Computed values

crystal; space group; case; experimental value; method; remark; result
Ta4Al3Si3; P2/c; 2 + 2 superlattice; -; PET-OMat-S (machine-learned potential); -; bulk modulus B0 152 GPa
HfAuIn; F-43m; -; -; PBEsol; doubtful; "⟨ε∞⟩ 21.57; n∞ (orientational average) 4.645"
palladium ditelluride (PdTe2); No. 164; -; -; optB88-vdW; -; "near-Fermi-level density of states (DOS, window half-width ≈ 0.4 eV) 0.514 states/eV per atom; isotropic shear modulus μ (Hill approximation) 22.20 GPa; VRH Young's modulus 58.20 GPa; stiffness matrix element C11 110.5 GPa; stiffness matrix element C12 40.07 GPa; stiffness matrix element C13 33.44 GPa"
Ga2SeS; P63mc; -; -; r2SCAN+D3(BJ); -; ΔEf -0.74 eV/atom
YScC3N6; No. 8; 1/1 superlattice; -; LDA; doubtful: it includes the strain energy of another functional's geometry; ΔEf -1.01 eV/atom
MoWPt2Pd2; Pmm2; 1 + 1 superlattice; -; MS-B86bl; -; near-Fermi-level density of states (DOS, window half-width ≈ 0.4 eV) 0.566 states/eV per atom
CaMgPN3; Cm; 2 + 2 superlattice; -; r2SCAN; -; "calculated density 3.091 g cm⁻³; mean NN distance 1.833 Å; cell length a 5.976 Å; length of lattice vector b 10.34 Å; length of lattice vector c 9.551 Å; interaxial angle β in the conventional cell 90.29 deg"
SiGeO4; I-4; 3 + 3 superlattice; -; HSE06; -; theoretical bandgap 6.35 eV
Sc4Hf2TlIn intermetallic; No. 123; 2/2 superlattice; -; HSE06; -; theoretical bandgap 0.00 eV
Ir3PtCo2 intermetallic; No. 156; -; -; r2SCAN; -; "near-Fermi-level density of states (DOS, window half-width ≈ 0.4 eV) 0.987 states/eV per atom; spin polarization P close to the Fermi level -15.15 %; maximum site-projected spin moment 2.042 μB"
indium phosphide (InP); No. 136; -; InP (zinc blende, F-43m): band gap 1.34 eV (300 K); LDA; -; theoretical bandgap 0.51 eV
TiCo2AsP; No. 156; 1/1 superlattice; -; mBEEF; doubtful: it includes the strain energy of another functional's geometry; ΔEf -0.61 eV/atom
ordered Mo0.5W0.5B2; No. 166; 2/2 superlattice; -; SevenNet-l3i5 (machine-learned potential); -; "stiffness matrix element C44 115.3 GPa; Poisson's ratio from the Hill-averaged bulk and shear moduli 0.328; longitudinal sound speed in the polycrystalline material 7.198 km s⁻¹; transverse acoustic velocity vT in polycrystalline form 3.641 km s⁻¹; elastic Debye temperature θD 578.2 K"
ordered RhAl0.5Ga0.5; No. 166; 4/4 superlattice; -; PET-MAD-S 1.6 (machine-learned potential); -; ΔEf -0.96 eV/atom
NbCrB3; Amm2; 1 + 1 superlattice; -; PBEsol; -; average distance from Nb to its 7 nearest neighbors 2.342 Å
InSnCu2 intermetallic; No. 187; 1/1 superlattice; -; optPBE-vdW; -; theoretical bandgap 0.00 eV